DFT-r2SCAN predicts that an O atom (neighbours Ga at 1.83 Å (which has 3 O), Ga at 1.87 Å (4 O), Zn at 1.94 Å (4 O); 2.93 Å from the defect) at an O vacancy (charge +1; the missing O was bonded to 2 In and 1 Ga; nearest metals Ga at 1.8 Å, In at 2.3 Å, In at 2.4 Å, Ga at 3.2 Å and In at 3.4 Å) in low-density amorphous InGaZnO4 (5.24 g/cm³) (remark: not checked against measurements; a learned potential made the glass; this form is never the stable one in HSE06) has a ¹⁷O isotropic hyperfine coupling constant of -60.8 MHz, a ¹⁷O hyperfine principal value (smallest in magnitude) of -47.8 MHz, a ¹⁷O hyperfine principal value (intermediate in magnitude) of -48.0 MHz and an oxygen-17 principal hyperfine parameter A of largest magnitude of -86.5 MHz.